With HSE, we obtain for Zn2CdMgS4 (space group I-4) (remark: doubtful: it includes the strain energy of another functional's geometry) an enthalpy of mixing ΔH_mix from the I-42d end members CdZnS2 and MgZnS2 of 0.045 meV atom⁻¹.